DFT results

r²SCAN run on interstitial C at the coincidence interface of Si-terminated CoSi2(111) with β-Si3N4(0001), solute coverage 1 atom per 0.49 nm², 4:1 coincidence cell, 0° rotation, Si3N4 strained -1.2% and -1.2% (remark: not checked against measurements; an idealized interface, with no sites tried inside the Si3N4; it's nearly two separate defects in one place; depends on the coverage, as the cell is narrow; the fracture surfaces are metastable; holds only for this coverage, as the guest rebuilds the face; includes a transfer of charge that parted faces wouldn't have) finished: free-surface segregation energy from its most stable form, which pushes one Co off its site into an interstice, in bulk CoSi2 (negative if bound) (solute on the Si3N4 fracture surface) = -1.90 eV
r²SCAN run on ZrSiO4 (I41/amd), La on Zr's site next to interstitial H, charge 0, C1 symmetry, atom: the defect's H, with 1 O as neighbours finished: distance H···O (to the nearest acceptor that the O-H faces) = 1.89 Å, distance O···O (to the nearest acceptor that the O-H faces) = 2.87 Å, angle O-H···O (to the nearest acceptor that the O-H faces) = 168 degrees
rev-vdW-DF2 with HSE06 band edges run on Aurivillius-phase Ta2Bi2SrO9 (Cmc21, #36), Ir on the Sr site, chemical potentials referenced to the elemental phases (remark: not checked against measurements) finished: formation energy with Fermi level in mid gap = 8.57 eV, most stable charge with Fermi level in mid gap = 1 e
HSE06 on r2SCAN geometries run on non-crystalline In–Ga–Zn oxide with [In]:[Ga]:[Zn] = 2:1:3, O atom (neighbours Zn at 1.89 Å (which has 3 O), Zn at 1.89 Å (4 O), In at 2.00 Å (5 O); 2.52 Å from the defect) at an O vacancy holding one H (charge -1; as H on metal; the missing O was bonded to 2 In and 2 Zn; nearest metals Zn at 1.7 Å, In at 1.8 Å, Zn at 2.0 Å, In at 2.4 Å and In at 3.5 Å) (remark: such values missed their lab check; a learned potential made the glass; it may ionize in a larger cell; metals trap two of the electrons, and in HSE06 such forms are almost never as stable as charge +1) finished: quadrupole coupling C_Q of ¹⁷O = 4.85 MHz, field-gradient asymmetry η = 0.23
r2SCAN with semicore states run on amorphous In-Ga oxide (In:Ga = 1:1), In atom (bonded to 4 O at 2.04 to 2.11 Å), defect-free, quenched sample 7 (remark: such values missed their lab check, which had only other elements; a learned potential made the glass) finished: quadrupole coupling C_Q of ¹¹⁵In = -356 MHz
RPBE on rescaled r2SCAN geometries run on TiSi2 (Cmcm, #63), bound Cl–vacancy pair, with the vacancy on the Ti site,, chlorine with 8 Si in its first coordination shell (remark: not checked against measurements) finished: binding energy of interstitial Cl to the vacancy (positive if they attract, without zero-point energy) = 2.80 eV, binding energy of interstitial Cl to the vacancy (positive if they attract, with zero-point energy from r2SCAN) = 2.83 eV
HSE06 run on BiSbTe3 (P2/m), W on Bi's site, an ordered alloy (remark: a charge may not be stable; this method missed its lab check) finished: highest stable charge = 2 e
r2SCAN + T-matrix and Boltzmann transport run on zinc-blende BP (F-43m, #216), Ni on the B site, q = +1, defect density 1×10²⁰ cm⁻³, without phonon-carrier scattering (remark: this method missed its lab check on dopants that give free carriers; rough, as its electronic state depends on the k-points) finished: mean phonon-defect scattering rate (1.5 THz) = 0.86 ns⁻¹, mean phonon-defect scattering rate (2 THz) = 3.2 ns⁻¹, mean phonon-defect scattering rate (3 THz) = 32 ns⁻¹, mean phonon-defect scattering rate (4 THz) = 300 ns⁻¹, mean phonon-defect scattering rate (6 THz) = 230 ns⁻¹, mean phonon-defect scattering rate (8 THz) = 150 ns⁻¹
r2SCAN+rVV10 run on one Cs atom on free-standing monolayer 1H-WSe2 with a vacancy of one W and all its six Se neighbours (remark: not checked against measurements; the empty opening is metastable; leaving the opening costs more) finished: barrier to pass through the sheet from where it lands = 1.32 eV
PBEsol on r2SCAN geometries run on In on Zr's site in amorphous Ru50Zr50, mean over sites (remark: not checked against measurements; a learned potential made the glass; only 1 site gave a value) finished: substitution energy (against bulk In and bulk Zr) = 0.85 eV
r2SCAN+rVV10 with HSE06 band edges run on alpha-MoO3 (Pnma, #62), W in an interstitial position (remark: a lower state may be missing; an unsure finite-size correction; a charge may not be stable) finished: zero phonon line (hole capture at charge +4) = 1.66 eV, relaxation energy (hole capture at charge +4) = 0.44 eV, mean phonon energy (hole capture at charge +4) = 75 meV, lower bound on the Huang Rhys factor (hole capture at charge +4) = 5.8, classical barrier to nonradiative capture (hole capture at charge +4) = 0.85 eV, emission width at 300 K (hole capture at charge +4) = 0.45 eV
r2SCAN on r2SCAN+rVV10 geometries run on pristine platinum (111) substrate, O atom (in C5O5W; bonded to C; O-C 1.13 Å) of the adsorbed product of the step W(CO)6 → W(CO)5* + CO*, adsorbed at a surface density of 0.94 × 10¹⁴ per cm² (remark: the program warned about the relaxation's electronic state; the product may have lower forms; a charge-transfer final state, so the main line may lie higher) finished: Bader charge of O (with the core hole, counting its charge) = -0.69 e, adsorbate's gain of Bader electrons with the core hole (which overstates the charge transfer) = 0.94